Calculated properties

bare Si(111), with adatoms and rest atoms (2×2), one impact of a neutral 25 eV Ar atom, straight down the normal, aimed 1.28 Å off the Si atom sitting 1.3 Å below the top and 1.35 Å off the Si atom sitting 1.8 Å below the top, slab at 0 K
functional: r2SCAN molecular dynamics
remark: one trajectory, not a mean
residual kinetic energy of the retained atoms when the run ends at 540 fs: 4.61 eV
net potential energy gained by the end of the 540 fs simulation: 7.40 eV
energy lost to the surrounding solid (modeled as damping) by the end of the simulation at 540 fs: 9.70 eV